PBEsol+DMFT gives magnesium replacing manganese in manganese aluminum in Pm-3m (1 in every 16 substituted) a maximum dynamically screened moment of a d shell in the paramagnetic state of 2.684 μ_B and a maximum short-time (τ = 0) d-shell moment of 3.035 μ_B.

optB88-vdW gives a (11-20)-oriented CdYCsBr6 surface in P312 (10.7 Å slab) (remark: doubtful: it includes the strain energy of another functional's geometry) a surface formation energy of 0.28 J/m².

MS1 predicts that a neutral Zn vacancy in Cd2HgZnTe4 in Pmm2 (32-atom cell, from the pure elements) (remark: doubtful: it includes the strain energy of another functional's geometry) has a formation enthalpy of 2.10 eV.

DFT-PBEsol gives a (001)-cut slab of Au2Sr3Ge2 (~14 Å thick, indexed on the ordered crystal's axes) a workfunction of 3.00 eV.